DFT results

| compound | symmetry | system | functional | remark | result |
|---|---|---|---|---|---|
| HfAg₃NaS₄ | No. 215 | Mg_Na, site fraction 1/4 | DFT (r2SCAN) | - | substitution energy 1.9 eV |
| ZnY₆Te₃S₂ | No. 12 | neutral Teᵢ, 36-atom host supercell, chemical potentials taken from the elemental phases | hybrid DFT (HSE06) | doubtful: it includes the strain energy of another functional's geometry | formation energy 1.2 eV |
| h-boron nitride | - | 2D sheet, 3-layer | hybrid DFT (HSE06) | - | ionization energy 6.6 eV |
| SnSSe | No. 156 | P_Se (site 4 of 4), 8.33% P substitution | r2SCAN+D3(BJ) | doubtful: the moment doesn't fit the electron count, so bands are partly filled on this k-mesh | net spin moment of the cell 0.751 μB; largest spin moment on one atom 0.117 μB |
| SiSbSe₃ | No. 148 | 2D sheet, 2-layer | PBEsol+D3 | - | calculated smallest direct gap 1.026 eV |
| AlCo₂Ta | No. 225 | (110)-oriented surface, 8.3 Å thick film | SevenNet-l3i5 (machine-learned potential) | - | surface energy 1.9 J/m² |
| Sn₂Ta | No. 151 | neutral Ta_Sn, 27-atom cell, Ta-rich growth conditions | MACE-MPA-0 (machine-learned potential) | - | formation energy 0.6 eV |
| GaIn₆Sb₇ | No. 1 | neutral Liᵢ, calculated in a cell of 28 atoms | DFT (PBEsol) | - | largest shift of a host atom 0.078 Å |
| BaS3 | Aea2 | (100) surface, 3.4 Å film | r2SCAN+SOC | - | electron affinity 2.9 eV |
| In₅Pt₁₁ | No. 10 | neutral Pt_In (next to 12 Pt), 32-atom cell, Pt-rich growth conditions | DFT (PBEsol) | - | formation energy 0.8 eV |
| Ni₅Pt₄Fe₃ | No. 115 | neutral Cᵢ, 48-atom host supercell, chemical potentials taken from the elemental phases | DFT (r2SCAN) | - | formation energy 1.8 eV |
| Ru₃Hf₃Ge₂Si | No. 189 | - | MACE-MPA-0 (machine-learned potential) | - | elastic constant C44 113.8 GPa; Poisson's ratio (Hill average) 0.316; longitudinal speed of sound in a polycrystal 5.384 km/s; transverse speed of sound in a polycrystal 2.793 km/s; elastic Debye temperature 368.7 K |